Simulation summary

We ran HSE06 on BaFePdP<sub>2</sub> (No. 22) (in the BaFeNiP<sub>2</sub> lattice) and found that its electronic DOS in a window of about ±0.4 eV centered on the Fermi energy is 0.447 states/eV per atom.